Within DFT (r2SCAN), Ag₂YSr (No. 123) (with the lattice vectors of SrCaAg₂) is found to have a product of resistivity and electron mean free path along the c direction of 12.95 10⁻¹⁶ Ω m².

Within DFT (r2SCAN), CoRuZrSi₂ (No. 119) is found to have a product of resistivity and electron mean free path along the c direction of 10.21 10⁻¹⁶ Ω m².

SrRh2Sn2 (I4/mmm) was studied in DFT (r2SCAN), where its product of resistivity and electron mean free path along the c direction equals 18.00 10⁻¹⁶ Ω m².

Within DFT (r2SCAN), Au₂Sc₂C (No. 166) is found to have a product of resistivity and electron mean free path along the c direction of 31.43 10⁻¹⁶ Ω m².